Q: What does r2SCAN on HSE06 geometries give for a W_Hf-H_i pair in monoclinic HfO2 (charge 0, spin 1/2, about C1 symmetry, nucleus: Hf with 7 O at 2.06 to 2.25 Å, 3.5 Å from the atom with the most spin) (remark: hardly checked against measurements for such a metal; the isotropic part lacks core polarization)?
A: The ¹⁷⁷Hf Fermi contact hyperfine interaction is 8.80 MHz and the axial part (A∥ − A_iso)/2 of the ¹⁷⁷Hf hyperfine tensor is -0.25 MHz.